| compound | case | theory | remark | result |
|---|---|---|---|---|
| clean (111) surface of iridium | band of the antisymmetric C-H stretch of CH2 bonded to C and Ir (one mode per cell) at the reacting site after the step ZnEt2 → ZnEt* + Et*, 1.0 nm² surface cell | r²SCAN+rVV10 | such values missed their lab check in r2SCAN+rVV10; noisy force constants; the product may have lower forms | harmonic wavenumber 3059 1/cm; anharmonic vibrational frequency in the Morse approximation 2923 1/cm; harmonic wavenumber after deuteration (H → D) 2268 1/cm |
| h-boron nitride | boron-site vacancy, overall spin moment 1 μB when the defect charge is 0, 2 μB when it is -1 | HISS | may be a broken-symmetry spin state; this method missed its lab check | E(0/-) - E_VBM 2.37 eV; E_CBM - E(0/-) 3.89 eV |